Calculated properties

FePbTl2Br6 (P-1); r²SCAN+U+rVV10; CBM effective mass: 1.60 m_0
Ba3ScSb2O9 (P-3m1); DFT (r2SCAN); number of electrons in occupied 5p states per Sb atom: 1.1; band center ε_5p − E_F of occupied Sb states: -7.15 eV; number of electrons in occupied 2p states per O atom: 5.1; band center ε_2p − E_F of occupied O states: -4.80 eV
Sn4Ni4Sr3 (I-43m); DFT (r2SCAN); unscreened plasma frequency: 2.44 eV; root-mean-square Fermi velocity: 4.78 ×10⁵ m/s; λ × ρ_0: 40.6 ×10⁻¹⁶ Ω m²; current spin polarization: 100 %
CaMgS2 (R-3m); r²SCAN shifted to the HSE06 gap; long-wavelength refractive index: 2.19; electronic dielectric constant: 4.80; index of refraction at 589 nm: 2.27; Δn(λ → ∞): 0.006; birefringence at 589 nm: 0.008; Abbe coefficient: 22
K2BO3H (Pnma); DFT (r2SCAN); number of electrons in occupied 2p states per O atom: 5.1; normalized first moment of the occupied O 2p projected density of states about the VBM: -2.42 eV
PdCo3Sc4 (P4/mmm); DFT (r2SCAN); d(log moment)/d(log volume): 1.69; bulk modulus: 104 GPa
AgPd3Hf2 (P4mm); DFT (r2SCAN); elastic shear modulus: 62.9 GPa; modulus of elasticity in tension: 167 GPa; Poisson's ratio (μ): 0.33; theoretical density: 12.6 g/cm3; bulk modulus: 162 GPa; Ranganathan–Ostoja-Starzewski anisotropy index: 0.89
Pt3TeS8 (R-3m); hybrid DFT (HSE06); calculated VBM–CBM gap: 0.69 eV